Cu2LiSbSe4 [I-42m, #121], point defect Sn_Sb, 1/4 substitution
functional: PBEsol
substitution energy: -0.77 eV

Ba2CoReO6 [Fm-3m], Fe substituting for Co, 1 in 4
functional: r2SCAN+rVV10
remark: not the ground state; doubtful
substitution energy: -0.68 eV

Ba3NiO5 [I4/mcm], S substituting for O (next to 6 Ba), 1 in 20
functional: r2SCAN
remark: doubtful
substitution energy: 2.02 eV

HfCu2Se3 [P-1, #2], point defect P_Se (next to 3 Cu and 3 Hf), 1/12 substitution
functional: PBEsol
substitution energy: 0.78 eV